First-principles data

We ran PBE on Sr2HgP2 (space group Ibam) and found that its density is 5.201 g/cm³, its mean distance to the nearest neighbour is 2.870 Å, its lattice constant a is 7.119 Å, its lattice constant b is 12.37 Å, its lattice constant c is 6.350 Å and its mean distance from the Hg site to its 4 nearest neighbours is 2.736 Å.
When NbW3CN3 (space group Cm) is calculated with PBEsol, the density is 11.88 g/cm³, the mean distance to the nearest neighbour is 1.971 Å, the lattice constant a is 13.21 Å, the lattice constant b is 3.035 Å, the lattice constant c is 5.316 Å and the β of the conventional cell is 113.6 °.
When AsMn2SbO6 (space group R3m) is calculated with PBE, the density is 5.066 g/cm³, the mean distance to the nearest neighbour is 1.926 Å, the lattice constant a is 5.592 Å, the lattice constant c is 14.62 Å and the mean distance from the As site to its 6 nearest neighbours is 2.414 Å.
We ran PBEsol on Na3In3P2 (space group Pmmm) and found that its density is 3.270 g/cm³, its mean distance to the nearest neighbour is 2.805 Å, its lattice constant a is 5.074 Å, its lattice constant b is 5.396 Å, its lattice constant c is 8.816 Å and its mean distance from the In site to its first shell of neighbours is 2.904 Å.